Calculated properties

Formula, Symmetry, System, Functional, Remark, Work function φ [eV], measured
epsilon-FeSi, P213, "(001) surface, 6.7 Å film", DFT (PBE), doubtful, 4.60, -
MgAg3 intermetallic, -, "(111) slab, ~9 Å thick", RPBE, -, 3.90, -
NiCoGeSi, P2_1, "(100) surface plane, 9.1 Å thick layer", DFT (PBE), -, 4.53, -
NaPb3 intermetallic, Pm-3m, "(111) surface plane, 8.4 Å thick layer", revPBE+D3(BJ), -, 3.68, -
dicalcium stannide, Pnma, "(001) surface plane, 14.4 Å thick layer", DFT (PBE), -, 3.20, -
ordered In0.2Ga0.8, P4/nbm, "(100) surface plane, 5.7 Å thick layer", DFT (PBE), -, 4.24, -
3R-copper indium oxide, -, "(10-10) surface plane, 6.8 Å thick layer", DFT (PBE), -, 5.61, -
manganese monogermanide, P2_13, "(001) surface plane, 7.0 Å thick layer", DFT (PBEsol), -, 4.42, -
GeSSe, P2/m, "two-dimensional (2D) nanosheet, 3-layer stack", DFT (LDA), -, 5.74, -
molybdenum(IV) selenide, -, "substitutional Nb impurity at the Mo site (Nb_Mo) in a sheet, 8.33% Nb-doped", DFT (PBE), "doubtful: the k-mesh, or the interpolation on it, may be too coarse", 5.38, -
HfNi3 intermetallic, R-3m, "(0001) surface plane, 6.3 Å thick layer", r²SCAN+rVV10, -, 4.73, -
Au, Fm-3m, "(001) surface, 10.2 Å film", revPBE, -, 4.86, "work function = 5.47 eV (fcc, single crystal, (001) face)"
Cu2Al3 intermetallic, -, "(010) slab, around 9 Å thick, {331} surface in the parent cubic setting, substitutional In on the outermost Al sites", DFT (PBEsol), -, 4.04, -
BiSbTe3, -, "substitutional Cl impurity at the Te site (Cl_Te) (next to 2 Bi and 1 Sb) in a sheet, 1/12 substitution", SCAN, doubtful, 4.66, -
B2 cobalt monoaluminide, Pm-3m, "(110) surface plane, 12.0 Å thick layer", DFT (PBE), -, 4.87, -
Ru3Ga intermetallic, P6_3/mmc, "(0001) surface plane, 8.6 Å thick layer", DFT (PBE), -, 4.69, -
rock-salt NbC, Fm-3m, "(001) surface, 17.9 Å film", DFT (LDA), -, 4.04, NbC (Fm-3m): work function = 3.8 eV
VMoN2, P-6m2, "(11-20) surface, 4.2 Å film", DFT (r2SCAN), -, 3.93, -
ordered MgSn0.5Si0.5N2, I-4, "(100) surface plane, 7.1 Å thick layer", DFT (PBE), -, 5.40, -
WMo3Se2Te6, -, "neutral W-on-Te antisite (site 3 of 6) in a sheet, 24-atom cell", DFT (r2SCAN), doubtful, 4.90, -
Ti2SiGe, C2/m, "(010) surface, 3.7 Å film", DFT (r2SCAN), -, 3.86, -
WC-type molybdenum monophosphide, -, "(11-20) surface plane, 4.9 Å thick layer", rev-vdW-DF2, -, 5.03, -
TiVO4 (titanium vanadium oxide), Pmn2_1, "(010) surface plane, 3.7 Å thick layer", DFT (PBE), -, 4.78, -
W3GeSi5, C2, "(001) surface plane, 19.9 Å thick layer", DFT (PBE), -, 4.46, -